First-principles data

2H-VSe2, neutral native selenium interstitial, supercell size: 24 atoms; r2SCAN+D3(BJ) (remark: doubtful: the moment doesn't fit the electron count, so bands are partly filled on this k-mesh); total magnetization of the cell 4.729 Bohr magnetons; highest spin moment of any atom 1.046 Bohr magnetons
HgZn2SSe2 (P1, no. 1); GGA-PBEsol (remark: doubtful: it relaxed to a cell whose proportions differ from the given one's by over 8%); compression modulus 64 GPa